DFT results

crystal; case; functional; remark; nuclear quadrupole coupling constant C_Q of ¹⁷O [MHz]; asymmetry parameter of the nuclear quadrupole interaction
amorphous InGaZnO₄ with a low mass density of 5.53 g cm⁻³; "O atom (bonded to 1 In and 2 Ga; 2.96 Å from the defect) at interstitial H (charge -1; as a hydroxyl; nearest metals In at 2.5 Å, Ga at 2.5 Å, Ga at 2.6 Å, Zn at 2.6 Å and In at 3.1 Å)"; r²SCAN; "such values missed their lab check; a learned potential made the glass; metals trap two of the electrons, and in HSE06 such forms are almost never as stable as charge +1; includes a lasting rearrangement of the glass; the sign means little, as η is near 1"; 4.80; 0.92